crystal, system, method, remark, result
"CH₃C(CH)O/RhSi(011) (MnP-type, Si-terminated, axes b < a < c)", -, rev-vdW-DF2, -, adsorbate net charge from Bader charge analysis -1.10 e; adsorption-induced work function shift Δφ for a surface area of 1.58 nm² per adsorbate -0.47 eV; upper end of the adsorbate's harmonic vibrational spectrum 3060 1/cm
AlMe2Cl adsorbed on amorphous Al2O3 with 7.2 OH per nm², "coverage 0.90 × 10¹⁴ cm⁻², molecular state", r²SCAN+rVV10, "one small patch, and a learned potential made the glass; the surface is metastable, as it has a lower form; a bond of the surface opens", "Q_Bader(adsorbate), net 0.04 e; adsorption-induced change in vacuum level, ΔE_vac 0.26 eV"
NH3 adsorbed on Ir(111) precovered with 7.8 F per nm², 1.03 nm² cell, rev-vdW-DF2, -, adsorbate net charge from Bader charge analysis 0.39 e; adsorption-induced work function change -0.65 eV; upper end of the adsorbate's harmonic vibrational spectrum 3282 1/cm
NH₂ adsorbed on the Mo(110) surface precovered with 8.9 × 10^14 Cl atoms/cm², lateral cell area: 1.12 nm², rev-vdW-DF2, -, adsorbate net charge from Bader charge analysis -0.41 e; adsorption-induced work function change 0.26 eV; upper end of the adsorbate's harmonic vibrational spectrum 3338 1/cm
NbCl₅ on the 2×1 reconstructed Si(100) surface terminated by one Cl per dimer atom, "coverage 0.85 × 10¹⁴ cm⁻², molecular state", r²SCAN+rVV10, -, "Q_Bader(adsorbate), net -0.01 e; adsorption-induced change in vacuum level, ΔE_vac -0.04 eV"
SiMe3Cl adsorbed on α-quartz SiO2(0001) with 9.7 geminal silanols per nm², "coverage 0.70 × 10¹⁴ cm⁻², molecular state", r²SCAN+rVV10, -, "Q_Bader(adsorbate), net 0.02 e; adsorption-induced change in vacuum level, ΔE_vac -0.42 eV"
Al(OMe)3 adsorbed on bare Cu(111), "coverage 1.14 per nm², intact", r²SCAN+rVV10, -, "Q_Bader(adsorbate), net 0.02 e; work function change upon adsorption -0.49 eV"
"Ta(CH₃)₂ adsorbate on Al₃Ta(110), Al-terminated", -, rev-vdW-DF2, -, adsorbate net charge from Bader charge analysis -0.11 e; adsorption-induced work function shift Δφ for a surface area of 1.4 nm² per adsorbate 0.17 eV; upper end of the adsorbate's harmonic vibrational spectrum 2984 1/cm
"surface-bound Mo(NH)Cl₃ on (001)-oriented, Mo/N-terminated beta-phase Mo₂N", -, rev-vdW-DF2, the program warned about an electronic state, adsorbate net charge from Bader charge analysis -1.28 e; adsorption-induced work function shift Δφ for a surface area of 1.08 nm² per adsorbate 0.07 eV; upper end of the adsorbate's harmonic vibrational spectrum 3371 1/cm
Rh(CH3C(CH2)CH3)(CO)2 adsorbed on Al/Rh-terminated RhAl(110), -, rev-vdW-DF2, -, adsorbate net charge from Bader charge analysis -0.97 e; adsorption-induced work function shift Δφ for a surface area of 1.01 nm² per adsorbate -0.37 eV; upper end of the adsorbate's harmonic vibrational spectrum 3140 1/cm
CH₃N on a NiSi(010) surface terminated by both Ni and Si atoms (indexed with b < a < c), -, rev-vdW-DF2, -, adsorbate net charge from Bader charge analysis -1.36 e; adsorption-induced work function shift Δφ for a surface area of 1.16 nm² per adsorbate -0.37 eV; upper end of the adsorbate's harmonic vibrational spectrum 3003 1/cm
atomic S adsorbed on a-HfO₂ with 6.7 OH nm⁻², coverage of 0.84 nm⁻², r²SCAN+rVV10, "one small patch, and a learned potential made the glass; a bond of the surface opens", "Q_Bader(adsorbate), net -0.23 e; adsorption-induced change in vacuum level, ΔE_vac 0.06 eV; absolute value of the Hirshfeld magnetic moment on the adsorbate 0.00 μ_B"